* Ta$_4$AlC$_3$ (P6$_3$/mmc, #194), T = 300 K: r²SCAN (remark: metallic, and in good metals electrons carry most of the heat; the lattice part leaves out scattering by electrons, so may be too high) carrier thermal conductivity at 300 K according to the Wiedemann–Franz law 15 W/m-K, lattice thermal conductivity κ$_L$ 37 W/m-K, monoisotopic lattice thermal conductivity 38 W/m-K, κ$_L$ at 100 nm grain size 18 W/m-K, lattice thermal diffusivity (D$_{lat}$) 15 mm²/s, constant-volume heat capacity 2.50 MJ/(m³ K), C$_v$-weighted anharmonic phonon linewidth as % of frequency 0.31 [observed: thermal conductivity = 19 W/(m K) (300 K, lattice part)]
* Ir2Si (Pnma), at 300 K: r²SCAN (remark: metallic, and in good metals electrons carry most of the heat; the lattice part leaves out scattering by electrons, so may be too high) carrier thermal conductivity at 300 K according to the Wiedemann–Franz law 16 W/m-K, κ$_L$ ∥ a (within one 100 nm grain) 4.3 W/m-K, lattice thermal conductivity κ$_L$ of an individual 100 nm crystallite along the b axis 5.8 W/m-K, grain-interior phonon thermal conductivity parallel to c at 100 nm grain size 2.8 W/m-K
* Ta$_2$GaC MAX phase, T = 300 K: r²SCAN (remark: metallic, and in good metals electrons carry most of the heat; the lattice part leaves out scattering by electrons, so may be too high) carrier thermal conductivity at 300 K according to the Wiedemann–Franz law 38 W/m-K, lattice thermal conductivity κ$_L$ 20 W/m-K, monoisotopic lattice thermal conductivity 20 W/m-K, κ$_L$ at 100 nm grain size 12 W/m-K, lattice thermal diffusivity (D$_{lat}$) 8.1 mm²/s, constant-volume heat capacity 2.44 MJ/(m³ K), C$_v$-weighted anharmonic phonon linewidth as % of frequency 0.58
* Cr3Si-type Mo$_3$Sn, T = 300 K: r²SCAN (remark: metallic, and in good metals electrons carry most of the heat; the lattice part leaves out scattering by electrons, so may be too high) carrier thermal conductivity at 300 K according to the Wiedemann–Franz law 41 W/m-K, lattice thermal conductivity κ$_L$ 20 W/m-K, monoisotopic lattice thermal conductivity 25 W/m-K, κ$_L$ at 100 nm grain size 13 W/m-K, lattice thermal diffusivity (D$_{lat}$) 8.4 mm²/s, constant-volume heat capacity 2.35 MJ/(m³ K), C$_v$-weighted anharmonic phonon linewidth as % of frequency 0.29
* NiPt3Si4 (P21/m), at 300 K: r²SCAN (remark: metallic, and in good metals electrons carry most of the heat; the lattice part leaves out scattering by electrons, so may be too high) carrier thermal conductivity at 300 K according to the Wiedemann–Franz law 32 W/m-K, lattice thermal conductivity along the a axis 4.2 W/m-K, b-axis lattice thermal conductivity 5.1 W/m-K, lattice thermal conductivity along the c axis 3.7 W/m-K
* NiAs-type PtSn (P6$_3$/mmc, #194), T = 300 K: r²SCAN (remark: metallic, and in good metals electrons carry most of the heat; the lattice part leaves out scattering by electrons, so may be too high) carrier thermal conductivity at 300 K according to the Wiedemann–Franz law 96 W/m-K, lattice thermal conductivity κ$_L$ 4.2 W/m-K, monoisotopic lattice thermal conductivity 4.2 W/m-K, κ$_L$ at 100 nm grain size 2.7 W/m-K, lattice thermal diffusivity (D$_{lat}$) 2.1 mm²/s, constant-volume heat capacity 1.98 MJ/(m³ K), C$_v$-weighted anharmonic phonon linewidth as % of frequency 2.4
* Ti$_4$Ge$_3$Si (P2$_1$/m, #11), T = 300 K: r²SCAN (remark: metallic, and in good metals electrons carry most of the heat; the lattice part leaves out scattering by electrons, so may be too high) carrier thermal conductivity at 300 K according to the Wiedemann–Franz law 24 W/m-K, lattice thermal conductivity κ$_L$ 14 W/m-K, monoisotopic lattice thermal conductivity 14 W/m-K, κ$_L$ at 100 nm grain size 8.4 W/m-K, lattice thermal diffusivity (D$_{lat}$) 5.8 mm²/s, constant-volume heat capacity 2.38 MJ/(m³ K), C$_v$-weighted anharmonic phonon linewidth as % of frequency 0.57
* Pt$_2$Si (diplatinum silicide) (I4/mmm, #139), T = 300 K: r²SCAN (remark: metallic, and in good metals electrons carry most of the heat; the lattice part leaves out scattering by electrons, so may be too high) carrier thermal conductivity at 300 K according to the Wiedemann–Franz law 170 W/m-K, lattice thermal conductivity κ$_L$ 18 W/m-K, monoisotopic lattice thermal conductivity 19 W/m-K, κ$_L$ at 100 nm grain size 13 W/m-K, lattice thermal diffusivity (D$_{lat}$) 7.5 mm²/s, constant-volume heat capacity 2.46 MJ/(m³ K), C$_v$-weighted anharmonic phonon linewidth as % of frequency 1.1
* C54 titanium digermanide, T = 300 K: r²SCAN (remark: metallic, and in good metals electrons carry most of the heat; the lattice part leaves out scattering by electrons, so may be too high) carrier thermal conductivity at 300 K according to the Wiedemann–Franz law 52 W/m-K, lattice thermal conductivity κ$_L$ 9.5 W/m-K, monoisotopic lattice thermal conductivity 10 W/m-K, κ$_L$ at 100 nm grain size 6.0 W/m-K, lattice thermal diffusivity (D$_{lat}$) 3.9 mm²/s, constant-volume heat capacity 2.44 MJ/(m³ K), C$_v$-weighted anharmonic phonon linewidth as % of frequency 1.0
* NbIr$_3$ (Pm-3m, #221), T = 300 K: r²SCAN (remark: metallic, and in good metals electrons carry most of the heat; the lattice part leaves out scattering by electrons, so may be too high) carrier thermal conductivity at 300 K according to the Wiedemann–Franz law 94 W/m-K, lattice thermal conductivity κ$_L$ 31 W/m-K, monoisotopic lattice thermal conductivity 32 W/m-K, κ$_L$ at 100 nm grain size 20 W/m-K, lattice thermal diffusivity (D$_{lat}$) 12 mm²/s, constant-volume heat capacity 2.66 MJ/(m³ K), C$_v$-weighted anharmonic phonon linewidth as % of frequency 0.25
* Ti$_2$GeSi$_3$ (C222$_1$, #20), T = 300 K: r²SCAN (remark: metallic, and in good metals electrons carry most of the heat; the lattice part leaves out scattering by electrons, so may be too high) carrier thermal conductivity at 300 K according to the Wiedemann–Franz law 58 W/m-K, lattice thermal conductivity along the a axis 9.8 W/m-K, b-axis lattice thermal conductivity 11 W/m-K, lattice thermal conductivity along the c axis 13 W/m-K
* Co2Si-type Pd$_2$Sn, T = 300 K: r²SCAN (remark: metallic, and in good metals electrons carry most of the heat; the lattice part leaves out scattering by electrons, so may be too high) carrier thermal conductivity at 300 K according to the Wiedemann–Franz law 38 W/m-K, lattice thermal conductivity κ$_L$ 1.0 W/m-K, monoisotopic lattice thermal conductivity 1.0 W/m-K, κ$_L$ at 100 nm grain size 0.92 W/m-K, lattice thermal diffusivity (D$_{lat}$) 0.42 mm²/s, constant-volume heat capacity 2.39 MJ/(m³ K), C$_v$-weighted anharmonic phonon linewidth as % of frequency 5.8
* bcc molybdenum, T = 300 K: r²SCAN (remark: metallic, and in good metals electrons carry most of the heat; the lattice part leaves out scattering by electrons, so may be too high) carrier thermal conductivity at 300 K according to the Wiedemann–Franz law 130 W/m-K, lattice thermal conductivity κ$_L$ 91 W/m-K, monoisotopic lattice thermal conductivity 320 W/m-K, κ$_L$ at 100 nm grain size 45 W/m-K, lattice thermal diffusivity (D$_{lat}$) 37 mm²/s, constant-volume heat capacity 2.46 MJ/(m³ K), C$_v$-weighted anharmonic phonon linewidth as % of frequency 0.079 [observed: thermal conductivity = 146 W/(m K) (bcc, 298 K)]
* NbAu$_2$ (P6/mmm, #191), T = 300 K: r²SCAN (remark: These force constants put the top of the spectrum at 198 cm⁻¹, where frozen waves give 189, so the fit is doubtful; metallic, and in good metals electrons carry most of the heat; the lattice part leaves out scattering by electrons, so may be too high) PBEsol+SOC carrier thermal conductivity LσT at 300 K 53 W/m-K, lattice thermal conductivity κ$_L$ 12 W/m-K, monoisotopic lattice thermal conductivity 12 W/m-K, κ$_L$ at 100 nm grain size 9.0 W/m-K, lattice thermal diffusivity (D$_{lat}$) 5.0 mm²/s, constant-volume heat capacity 2.32 MJ/(m³ K), C$_v$-weighted anharmonic phonon linewidth as % of frequency 1.2
* Mn$_3$Sn$_2$ (Pnma, #62), T = 300 K: r²SCAN (remark: metallic, and in good metals electrons carry most of the heat; the lattice part leaves out scattering by electrons, so may be too high) Wiedemann–Franz estimate of the electron thermal conductivity in PBEsol at 300 K 5.6 W/m-K, lattice thermal conductivity κ$_L$ 2.0 W/m-K, monoisotopic lattice thermal conductivity 2.0 W/m-K, κ$_L$ at 100 nm grain size 1.5 W/m-K, lattice thermal diffusivity (D$_{lat}$) 0.94 mm²/s, constant-volume heat capacity 2.14 MJ/(m³ K), C$_v$-weighted anharmonic phonon linewidth as % of frequency 2.1
* α-hafnium metal, T = 300 K: r²SCAN (remark: metallic, and in good metals electrons carry most of the heat; the lattice part leaves out scattering by electrons, so may be too high) carrier thermal conductivity at 300 K according to the Wiedemann–Franz law 26 W/m-K, lattice thermal conductivity κ$_L$ 18 W/m-K, monoisotopic lattice thermal conductivity 18 W/m-K, κ$_L$ at 100 nm grain size 13 W/m-K, lattice thermal diffusivity (D$_{lat}$) 9.7 mm²/s, constant-volume heat capacity 1.81 MJ/(m³ K), C$_v$-weighted anharmonic phonon linewidth as % of frequency 0.67 [observed: thermal conductivity = 23 W/(m K) (hcp, 300 K)]